Simulation summary

rhombohedral InLiH2F2 (space group R3m), at 4 GPa / optB88-vdW / theoretical band gap 2.16 eV
tetragonal Sn2P (tin phosphide) (space group I41/amd) / PBE+D3(BJ) / elastic constant C33 110.3 GPa / elastic constant C44 19.82 GPa